Within rev-vdW-DF2, Ga(CH3)3 on bare Ta(110) (associative (non-dissociative) adsorption at 0.81 nm⁻²) (remark: at best metastable, as a reacted form is lower in r2SCAN+rVV10) is found to have a shortest Ga-Ta bond length between adsorbate and surface of 2.76 angstrom.